Computed values

According to DFT (r2SCAN), alpha-NaFeO2-type SrHfN2 (R-3m) has an E_form of -1.60 eV atom⁻¹. According to r²SCAN+rVV10, the (011) surface of Sb8Se3S9 (P-1) (ending in 2 S over Se, from the bulk band edges) has a CBM depth below vacuum of 4.70 eV.